Crystal; Symmetry; System; Method; Result; experiment
Cu2AsSe2S; No. 36; -; r2SCAN; "cell length a 11.19 Å; b-axis length 7.487 Å; c lattice constant 6.306 Å; mass per unit volume 4.928 g/cc; average nearest-neighbor distance 2.278 Å; shortest interatomic distance 2.228 Å"; -
TaSe2; -; freestanding sheet; r2SCAN; "cell length a 3.468 Å; geometric thickness (center to center of the outermost atoms) 3.316 Å"; -
Ag4YMg6; No. 187; -; r2SCAN; "cell length a 8.561 Å; c lattice constant 3.669 Å"; -
Ga2Pd5Ba; No. 71; Au_Pd center (9-fold site), 1 in every 20 substituted; r2SCAN; "cell length a 4.047 Å; b-axis length 7.149 Å; c lattice constant 10.32 Å; mean distance between the dopant and its 9 nearest neighbours 2.836 Å; change in cell volume per atom 0.647 %"; -
ZnPtSr; No. 187; Hg_Zn center, 1 in every 8 substituted; r2SCAN; "cell length a 4.386 Å; c lattice constant 4.315 Å; mean distance between the dopant and its 3 nearest neighbours 2.703 Å; change in cell volume per atom 1.302 %"; -
GaSiO3; No. 162; -; HSE06; "cell length a 4.653 Å; c lattice constant 6.104 Å; mass per unit volume 4.230 g/cc; average nearest-neighbor distance 1.801 Å; shortest interatomic distance 1.773 Å"; -
PtN2O2; No. 166; Pd_Pt center, 1 in every 7 substituted; r2SCAN+rVV10; "cell length a 3.126 Å; mean distance between the dopant and its 6 nearest neighbours 2.028 Å; change in cell volume per atom -0.151 %"; -
Mo4Nb3; No. 148; -; r2SCAN; "cell length a 12.00 Å; c lattice constant 5.563 Å"; -
W2Fe3V3Zr4; No. 166; -; r2SCAN; "cell length a 5.172 Å; c lattice constant 50.92 Å; mass per unit volume 8.893 g/cc; average nearest-neighbor distance 2.715 Å; mean interatomic distance between zirconium and its 16 nearest neighbouring atoms 3.071 Å"; -
Au3Ag2Zn2; C2/m; Cu substituting for Zn, 1 in 8; r2SCAN; "cell length a 9.024 Å; b-axis length 3.996 Å; c lattice constant 6.485 Å; mean distance between the dopant and its 12 nearest neighbours 2.829 Å; change in cell volume per atom -0.573 %"; -
SnTi3; No. 221; -; r2SCAN; "cell length a 4.157 Å; mass per unit volume 6.065 g/cc; average nearest-neighbor distance 2.939 Å; mean interatomic distance between tin and its 12 nearest neighbouring atoms 2.939 Å"; SnTi3 (P63/mmc): density = 6 g/cm³
Ta2SnPtSe8; No. 156; -; r2SCAN+D3(BJ); "cell length a 3.635 Å; c lattice constant 24.31 Å"; -